Crystal; System; Method; Remark; Result
the aqueous cleavage of the Si-O bond of Si(C(CH3)3)(OH)2-OSiH3 (a cluster model of a low-k film or a silane's monolayer) by HF with H3O⁺; 3 further explicit waters, etchant at 1 mol/L, its parts already together, an alternative to the lowest path found, associative path; ωB97M-V/SMD//B3LYP-D4; this method missed its lab check; ΔG‡(25 °C, largest rise from reactants or any earlier minimum) 75.6 kJ mol⁻¹
aqueous Si-Ge oxidation by CH3CO3H (SiGe cluster model: Si(OH)3-Ge(GeH3)3); 3 additional explicit water molecules, 1 M etchant, stepwise oxidation; PBE0-D3(BJ)/SMD//B3LYP-D4; "this method missed its lab check; ωB97M-V's barriers for Ge and SiGe are far above those from measured etch rates"; "ΔG‡(25 °C, largest rise from reactants or any earlier minimum) 67.0 kJ mol⁻¹; per-bond log10 TST rate (rate in s⁻¹) for 1 M etchant at T = 25 °C 1.1"
the aqueous oxidation of the Ge-Si bond of GeH(OH)2-SiH3 (a cluster model of SiGe) by H2O2 with HCl; 3 further explicit waters, etchant at 1 mol/L, its parts already together, multistep oxidation; ωB97M-V/SMD//B3LYP-D4; "this method missed its lab check; ωB97M-V's barriers for Ge and SiGe are far above those from measured etch rates"; "ΔG‡(25 °C, largest rise from reactants or any earlier minimum) 58.9 kJ mol⁻¹; log10(k_Eyring/s⁻¹) per bond at 25 °C with 1 mol/L pre-associated etchant 2.5"
aqueous-phase oxidation of Si(OH)F-Si at its Si-Si bond (edge site, H-passivated Si10 cluster, (100) model) by peracetic acid with HF; 3 extra explicit water molecules, etchant 1 M with components pre-complexed, non-lowest alternative, multi-step oxidation; r2SCAN-D4/SMD//B3LYP-D4; this method missed its lab check; ΔG‡(25 °C, largest rise from reactants or any earlier minimum) 36.6 kJ mol⁻¹
the aqueous cleavage of the Si-Ge bond of Si(OH)-Ge at a corner of a ten-atom cage cut from silicon and capped with H, as on a (111) face, with Si elsewhere (a cluster model of SiGe) by OH⁻; 3 further explicit waters, etchant at 1 mol/L, direct path with no adduct; ωB97M-V/SMD//B3LYP-D4; "this method missed its lab check; ωB97M-V's barriers for Ge and SiGe are far above those from measured etch rates"; "ΔG‡(25 °C, largest rise from reactants or any earlier minimum) 59.5 kJ mol⁻¹; per-bond log10 TST rate (rate in s⁻¹) for 1 M etchant at T = 25 °C 2.4; log_10 of the per-bond second-order Eyring rate constant (M⁻¹ s⁻¹) at 25 °C in the dilute limit 5.5"
Sn-N bond-breaking reaction in wet etching of an oxidized tin nitride surface (modeled as the cluster Sn(OH)3-NHSn(OH)3) by aqueous H3PO4; 3 extra explicit H2O, [etchant] = 1 M, incoming ligand coordinates to the metal first; LC-ωPBE-D3(BJ)/SMD//B3LYP-D4; "this method missed its lab check; rough, as its top isn't a saddle; the metal has fewer neighbors than in many solids, so may react far more easily than its film; the metal may hold too few waters; ωB97M-V's barriers on metals are below measured ones; forms with a further bridge, which can be much lower, were left out"; "ΔG‡(25 °C, largest rise from reactants or any earlier minimum) 71.3 kJ mol⁻¹; per-bond log10 TST rate (rate in s⁻¹) for 1 M etchant at T = 25 °C 0.3"
the aqueous cleavage of the Si-H bond of Si(SiH3)F2-H (a cluster model of silicon) by acid hydrolysis with H3O⁺; 3 further explicit waters, etchant at 1 mol/L, associative path; ωB97M-V/SMD//B3LYP-D4; "this method missed its lab check; probably too high, as the hydronium must stay beside the bond"; "ΔG‡(25 °C, largest rise from reactants or any earlier minimum) 101.9 kJ mol⁻¹; per-bond log10 TST rate (rate in s⁻¹) for 1 M etchant at T = 25 °C -5.1; log_10 of the per-bond second-order Eyring rate constant (M⁻¹ s⁻¹) at 25 °C in the dilute limit -5.1"
OH⁻-induced splitting of In(OH)2(H2O)-OIn(OH)2(H2O) (In2O3 model cluster) at its In–O bond under aqueous conditions; 3 additional explicit water molecules, 1 M etchant, hydrolysis; LC-ωPBE-D3(BJ)/SMD//B3LYP-D4; "this method missed its lab check; the metal has fewer neighbors than in many solids, so may react far more easily than its film; the metal may hold too few waters; ωB97M-V's barriers on metals are below measured ones; forms with a further bridge, which can be much lower, were left out"; "ΔG‡(25 °C, largest rise from reactants or any earlier minimum) 26.0 kJ mol⁻¹; per-bond log10 TST rate (rate in s⁻¹) for 1 M etchant at T = 25 °C 8.2"
Ge–N bond cleavage in GeF3-NH2 (a cluster model of an oxidized germanium nitride surface) by OH⁻ in aqueous solution; explicit solvation by 3 further H2O, 1 mol dm⁻³ etchant, by an associative mechanism; LC-ωPBE-D3(BJ)/SMD//B3LYP-D4; this method missed its lab check; "ΔG‡(25 °C, largest rise from reactants or any earlier minimum) 49.8 kJ mol⁻¹; per-bond log10 TST rate (rate in s⁻¹) for 1 M etchant at T = 25 °C 4.1"
aqueous cleavage of the Ge-O bond of Ge(GeH3)(OH)2-OGeH3 (a cluster model of germanium's native oxide) by HF with H3O⁺; 3 more waters included explicitly, 1 mol dm⁻³ etchant with its components already associated, proceeds associatively; LC-ωPBE-D3(BJ)/SMD//B3LYP-D4; this method missed its lab check; "ΔG‡(25 °C, largest rise from reactants or any earlier minimum) 28.4 kJ mol⁻¹; log10(k_Eyring/s⁻¹) per bond at 25 °C with 1 mol/L pre-associated etchant 7.8"
tin-oxo resist model compound Sn(CH3)(OH)2-OSn(OH)2CH3 undergoing Sn–O cleavage by H3PO4 in aqueous medium; 1 M etchant, 3 extra explicit solvent waters, competing path to the lowest found, bond from metal to incoming group forms first; PBE0-D3(BJ)/SMD//B3LYP-D4; "this method missed its lab check; rough, as a constrained structure stands in for a saddle; the metal has fewer neighbors than in many solids, so may react far more easily than its film; the metal may hold too few waters; ωB97M-V's barriers on metals are below measured ones; forms with a further bridge, which can be much lower, were left out"; ΔG‡(25 °C, largest rise from reactants or any earlier minimum) 24.3 kJ mol⁻¹
the aqueous oxidation of the Si-Ge bond of SiH(GeH3)(OH)-GeH3 (a cluster model of SiGe) by H2SO5; 3 further explicit waters, etchant at 1 mol/L, its parts already together, multistep oxidation; LC-ωPBE-D3(BJ)/SMD//B3LYP-D4; "this method missed its lab check; ωB97M-V's barriers for Ge and SiGe are far above those from measured etch rates"; "ΔG‡(25 °C, largest rise from reactants or any earlier minimum) 109.7 kJ mol⁻¹; log10(k_Eyring/s⁻¹) per bond at 25 °C with 1 mol/L pre-associated etchant -6.4"
aqueous cleavage of the Si-O bond of Si(C(CH3)3)(CH3)2-OSiH3 (a cluster model of a silylated oxide or low-k film) by water; neat H₂O, direct path not via an adduct, 3 added explicit H₂O; ωB97M-V/C-PCM//B3LYP-D4; this method missed its lab check; "ΔG‡(25 °C, largest rise from reactants or any earlier minimum) 172.8 kJ mol⁻¹; common logarithm of the transition-state theory (TST) rate per bond per second in pure water at 25 °C -17.5"
Si–Ge bond cleavage in Si(OH)3-Ge(GeH3)3 (a cluster model of SiGe) by F⁻ in aqueous solution; explicit solvation by 3 further H2O, 1 mol dm⁻³ etchant, by an associative mechanism; r2SCAN-D4/SMD//B3LYP-D4; "this method missed its lab check; ωB97M-V's barriers for Ge and SiGe are far above those from measured etch rates"; "ΔG‡(25 °C, largest rise from reactants or any earlier minimum) 38.3 kJ mol⁻¹; per-bond log10 TST rate (rate in s⁻¹) for 1 M etchant at T = 25 °C 6.1"
HO2⁻-driven Si-O bond cleavage in water of the low-k OSG cluster model Si(CH3)2(OH)-OSiH3, with HO2⁻ keeping its O-O bond; explicit solvation by 3 further H2O, 1 mol dm⁻³ etchant, by an associative mechanism; r2SCAN-D4/SMD//B3LYP-D4; this method missed its lab check; "ΔG‡(25 °C, largest rise from reactants or any earlier minimum) 60.6 kJ mol⁻¹; per-bond log10 TST rate (rate in s⁻¹) for 1 M etchant at T = 25 °C 2.2"
Si–O bond cleavage in Si(OH)2F-OSiH3 (a cluster model of SiO2) by F⁻ in aqueous solution; no further explicit waters, etchant at 1 mol/L, associative path; DLPNO-CCSD(T)/CBS//B3LYP-D4 plus ωB97M-V/SMD solvation; "this method missed its lab check; with so few waters the barrier may be far off"; "ΔG‡(25 °C, largest rise from reactants or any earlier minimum) 68.3 kJ mol⁻¹; per-bond log10 TST rate (rate in s⁻¹) for 1 M etchant at T = 25 °C 0.8"
OH⁻-induced splitting of SiF3-NHCH3 (SiCN model cluster) at its Si–N bond under aqueous conditions; explicit solvation by 3 further H2O, 1 mol dm⁻³ etchant, by an associative mechanism; PBE0-D3(BJ)/SMD//B3LYP-D4; "this method missed its lab check; ωB97M-V's Si-N barriers are far below those from measured etch rates"; "ΔG‡(25 °C, largest rise from reactants or any earlier minimum) 41.4 kJ mol⁻¹; per-bond log10 TST rate (rate in s⁻¹) for 1 M etchant at T = 25 °C 5.5"
oxidative attack of aqueous H2O2, together with HCl, on the Ge–Si bond of the SiGe model cluster GeH(SiH3)(OH)-SiH3; 3 extra explicit water molecules, etchant 1 M with components pre-complexed, non-lowest alternative, multi-step oxidation; r2SCAN-D4/SMD//B3LYP-D4; "this method missed its lab check; ωB97M-V's barriers for Ge and SiGe are far above those from measured etch rates"; ΔG‡(25 °C, largest rise from reactants or any earlier minimum) 65.9 kJ mol⁻¹
the aqueous cleavage of the Si-O bond of SiF3-OZr(OH)3 (a cluster model of a silicate of Zr) by water; 3 further explicit waters, in pure water, an alternative to the lowest path found, associative path; LC-ωPBE-D3(BJ)/SMD//B3LYP-D4; "this method missed its lab check; the metal has fewer neighbors than in many solids, so may react far more easily than its film; the metal may hold too few waters; forms with a further bridge, which can be much lower, were left out"; ΔG‡(25 °C, largest rise from reactants or any earlier minimum) 55.8 kJ mol⁻¹
Ge(OH)3-OSiH3 + HF2⁻ reaction (aqueous, Ge-O cleavage, SiGe oxide cluster model); 1 explicit waters beyond the reactants, c(etchant) = 1 mol/L, associative; LC-ωPBE-D3(BJ)/SMD//B3LYP-D4; "this method missed its lab check; with so few waters the barrier may be far off"; "ΔG‡(25 °C, largest rise from reactants or any earlier minimum) 31.9 kJ mol⁻¹; per-bond log10 TST rate (rate in s⁻¹) for 1 M etchant at T = 25 °C 7.2"
scission of the Si-N bond of Si(NH2)(OH)2-N(SiH3)2 (a Si3N4 model cluster) by H2F3⁻ in aqueous solution; 3 extra explicit H2O, [etchant] = 1 M, associative alternative to the lowest pathway found; PBE0-D3(BJ)/SMD//B3LYP-D4; "this method missed its lab check; ωB97M-V's Si-N barriers are far below those from measured etch rates"; ΔG‡(25 °C, largest rise from reactants or any earlier minimum) 38.0 kJ mol⁻¹
the aqueous cleavage of the Ge-Ge bond of Ge(OH)-Ge at a corner of a ten-atom cage cut from germanium and capped with H, as on a (111) face (a cluster model of germanium) by water; 3 further explicit waters, in pure water, associative path; ωB97M-V/SMD//B3LYP-D4; "this method missed its lab check; ωB97M-V's barriers for Ge and SiGe are far above those from measured etch rates"; "ΔG‡(25 °C, largest rise from reactants or any earlier minimum) 139.5 kJ mol⁻¹; common logarithm of the transition-state theory (TST) rate per bond per second in pure water at 25 °C -11.6"
aqueous cleavage of the Si-O bond of SiH(SiH3)2-OH (a cluster model of silicon) by OH⁻; explicit solvation by 3 further H2O, 1 mol dm⁻³ etchant, by an associative mechanism; ωB97M-V/C-PCM//B3LYP-D4; this method missed its lab check; "ΔG‡(25 °C, largest rise from reactants or any earlier minimum) 50.2 kJ mol⁻¹; per-bond log10 TST rate (rate in s⁻¹) for 1 M etchant at T = 25 °C 4.0"
Ge(OH)3-OSiH3 + OH⁻ reaction (aqueous, Ge-O cleavage, SiGe oxide cluster model); 6 extra explicit H2O, [etchant] = 1 M, associative alternative to the lowest pathway found; LC-ωPBE-D3(BJ)/SMD//B3LYP-D4; this method missed its lab check; ΔG‡(25 °C, largest rise from reactants or any earlier minimum) 36.2 kJ mol⁻¹
reaction Si(OH)2F-OH + H2O (Si–O cleavage, aq); alt. to lowest path found, associative mechanism, pure H₂O, 3 additional explicit H₂O; DLPNO-CCSD(T)/CBS//B3LYP-D4 plus ωB97M-V/SMD solvation; "this method missed its lab check; a structure keeps a stray imaginary mode"; ΔG‡(25 °C, largest rise from reactants or any earlier minimum) 72.0 kJ mol⁻¹
oxidative attack of H2O2 on the Al–Sb bond of the Al(OH)2(H2O)–SbH2 cluster model of AlSb in water; 3 additional explicit water molecules, 1 M etchant, stepwise oxidation; LC-ωPBE-D3(BJ)/SMD//B3LYP-D4; "this method missed its lab check; the metal has fewer neighbors than in many solids, so may react far more easily than its film; the metal may hold too few waters; ωB97M-V's barriers on metals are below measured ones"; "ΔG‡(25 °C, largest rise from reactants or any earlier minimum) 56.1 kJ mol⁻¹; per-bond log10 TST rate (rate in s⁻¹) for 1 M etchant at T = 25 °C 3.0"
aqueous cleavage of the Si-O bond of Si(OH)3-OAs(OH)2 (a cluster model of arsenic-doped oxide) by two HF; 3 more waters included explicitly, 1 mol dm⁻³ etchant with its components already associated, proceeds associatively; r2SCAN-D4/SMD//B3LYP-D4; this method missed its lab check; "ΔG‡(25 °C, largest rise from reactants or any earlier minimum) 48.7 kJ mol⁻¹; log10(k_Eyring/s⁻¹) per bond at 25 °C with 1 mol/L pre-associated etchant 4.3"
aqueous-phase oxidation of SiH-Si at its Si-Si bond (corner site, H-passivated Si10 cluster, (111) model) by H2O2 with NH3; 3 extra explicit water molecules, etchant 1 M with components pre-complexed, non-lowest alternative, multi-step oxidation; LC-ωPBE-D3(BJ)/SMD//B3LYP-D4; this method missed its lab check; ΔG‡(25 °C, largest rise from reactants or any earlier minimum) 117.4 kJ mol⁻¹
the aqueous cleavage of the Si-As bond of SiF3-AsH2 (a cluster model of arsenic-doped silicon) by HF; 3 further explicit waters, etchant at 1 mol/L, associative path; DLPNO-CCSD(T)/CBS//B3LYP-D4 plus ωB97M-V/SMD solvation; this method missed its lab check; "ΔG‡(25 °C, largest rise from reactants or any earlier minimum) 59.1 kJ mol⁻¹; per-bond log10 TST rate (rate in s⁻¹) for 1 M etchant at T = 25 °C 2.4"
aqueous Si–H hydrolysis on silicon with H3PO4 as promoter (cluster model: Si(SiH3)F2-H); explicit solvation by 3 further H2O, 1 mol dm⁻³ etchant, by an associative mechanism; PBE0-D3(BJ)/SMD//B3LYP-D4; this method missed its lab check; "ΔG‡(25 °C, largest rise from reactants or any earlier minimum) 58.0 kJ mol⁻¹; per-bond log10 TST rate (rate in s⁻¹) for 1 M etchant at T = 25 °C 2.6"
Si–Ge oxidation by ClO⁻(aq) in SiGe modeled as the Si(OH)3-GeH3 cluster; microsolvated by 3 additional waters, 1 mol/L etchant, concerted oxidation; ωB97M-V/SMD//B3LYP-D4; "this method missed its lab check; only the oxidant's O transfer was searched, and its Cl transfer may be much faster; ωB97M-V's barriers for Ge and SiGe are far above those from measured etch rates"; "ΔG‡(25 °C, largest rise from reactants or any earlier minimum) 36.1 kJ mol⁻¹; per-bond log10 TST rate (rate in s⁻¹) for 1 M etchant at T = 25 °C 6.5; log_10 of the per-bond second-order Eyring rate constant (M⁻¹ s⁻¹) at 25 °C in the dilute limit 6.5"
aqueous cleavage of the Ge-O bond of GeH2(GeH3)-OH (a cluster model of germanium) by OH⁻; explicit solvation by 3 further H2O, 1 mol dm⁻³ etchant, by an associative mechanism; PBE0-D3(BJ)/SMD//B3LYP-D4; this method missed its lab check; "ΔG‡(25 °C, largest rise from reactants or any earlier minimum) 42.7 kJ mol⁻¹; per-bond log10 TST rate (rate in s⁻¹) for 1 M etchant at T = 25 °C 5.3"